Crystal & Symmetry & System & Functional & Remark & ⁹¹Zr hyperfine interaction tensor eigenvalue closest to zero [MHz] & ⁹¹Zr principal hyperfine coupling constant of intermediate magnitude [MHz] & A(⁹¹Zr) principal value (largest in magnitude) [MHz] \\
\hline
monoclinic ZrO2 & P21/c & Li on Zr's site, charge -2, spin 1/2, about C1 symmetry, nucleus: Zr with 7 O at 2.05 to 2.25 Å, 2.23 Å from the atom with the most spin & DFT-HSE06 & this charge is never the stable one; the isotropic part is numerically unsure by about 3 MHz; the isotropic part lacks core polarization & 9.85 & 10.4 & 11.8 \\
HfZrO4 & Pc & Al on Zr's site next to Ti on Hf's site, polar orthorhombic phase, Hf and Zr in alternate (001) planes, charge -2, spin 1/2, about C1 symmetry, nucleus: Zr with 7 O at 2.05 to 2.23 Å, 3.4 Å from the atom with the most spin & DFT-HSE06 & hardly checked against measurements for such a metal; the isotropic part is numerically unsure by about 3 MHz; the isotropic part lacks core polarization & -5.71 & -6.46 & -6.68 \\
alpha-quartz SiO₂ & - & S substitutional on O complexed with a Zr substitutional on Si (SO–ZrSi), charge +1, spin 1/2, about C1 symmetry, nucleus: Zr with 5 O at 1.90 to 2.57 Å and 1 S at 2.75 Å, part of the defect, 2.75 Å from the atom with the most spin & DFT-HSE06 & the isotropic part is numerically unsure by about 3 MHz; the isotropic part lacks core polarization & 10.8 & 11.0 & 11.9 \\